alpha-Al2O3 (R-3c), C on Al's site next to Ca on Al's site, charge +1, spin 1/2, about C1 symmetry, nucleus: Al with 6 O at 1.83 to 1.97 Å, 1.83 Å from the atom with the most spin by HSE06 (remark: a lower, rearranged state exists) -> quadrupole coupling eQVzz/h of ²⁷Al -5.94 MHz, field-gradient asymmetry η 0.41, net spin on the atom (in its Voronoi cell) -0.007 electrons, net s spin on the atom (in its PAW sphere) -0.003 electrons, net p spin on the atom (in its PAW sphere) -0.005 electrons, net d spin on the atom (in its PAW sphere) -0.001 electrons
wurtzite AlN (P63mc), Ti on Al's site next to Zn on Al's site, charge -1, spin 1/2, about Cs symmetry, nucleus: Al with 4 N at 1.84 to 1.90 Å, 3.12 Å from the atom with the most spin, mean of 2 alike by PBEsol on HSE06 geometries -> quadrupole coupling eQVzz/h of ²⁷Al 3.18 MHz, net spin on the atom (in its Voronoi cell) 0.003 electrons